Computed values

crystal & space group & case & theory & remark & vacuum work function [eV] \\
\hline
CrTiC$_2$(11-20) surface & R-3m & 8.8 Å thick film & DFT (LDA) & doubtful & 4.7 \\